Calculated properties

Si dangling bond back-bonded to three O atoms near the interface of SiO2 on Si0.75Ge0.25(110) strained to Si, 4.3 Å into the amorphous SiO2 from interface 2, total charge 0, reaction: Si-H + HCl → Si-Cl + H2 / RPBE (remark: one path at one site in one model; not checked against measurements) / Ea,rev: 2.49 eV